- Bi2OSe2, two-dimensional structure, in the unit cell of Bi2OS2: HSE06@PBE calculated lowest direct band-gap energy E_dir 1.797 eV
- trigonal SiSbBr in P3m1, no. 156: rev-vdW-DF2 mean atomic volume 27 Å³/atom
- brookite TiO2 in Pbca, +3% biaxial strain in the (100) plane, other dimensions held: SevenNet-0 (machine-learned potential) E_strain 22.04 meV atom⁻¹, average of the two in-plane principal stresses (tension taken as positive) 9.632 GPa
- orthorhombic SnPb2Se2Te in Immm, no. 71: MACE-MPA-0 (machine-learned potential) bulk modulus B 41 GPa
- monoclinic CrVK2F8 in P2/c, no. 13: PBE+U formation energy from the elements -3.2 eV atom⁻¹
- tetragonal Cu2MgSiTe4 in I-4, no. 82: GGA-PBEsol formation energy from the elements -0.2 eV atom⁻¹
- trigonal Zn3STe2 in P3m1, no. 156: GGA-PBEsol calculated band gap E_g 0.4 eV
- tetragonal Zr2TiHfO8 in I-42m, no. 121, (001) biaxial strain, ε = +1.5%: GGA-PBEsol minimum optical phonon frequency ω_min at the Γ point (imaginary modes negative) 90.37 1/cm, mean clamped-ion dielectric constant 5.693, directionally averaged long-wavelength refractive index 2.386, optical anisotropy Δn (n_e − n_o) -0.175
- orthorhombic CrMoO6 in Amm2, no. 38: TPSS (remark: doubtful: it includes the strain energy of another functional's geometry) formation energy from the elements -1.6 eV atom⁻¹
- ZrMo2O8, sheet, +1% biaxial strain in its plane: LAK ionization potential 9.2 eV
- vanadium diselenide (VSe2), two-dimensional structure, +1% uniaxial strain along the shortest lattice vector: GGA-PBEsol (remark: not the ground state) E_strain 0.715 meV atom⁻¹, uniaxial stress as force per unit width (positive for tension) 0.777 N/m
- monoclinic Ga4In4P5As3 in Cm, no. 8: PBE+D3(BJ) hole eff. mass (directional harmonic avg.) 0.106 m_e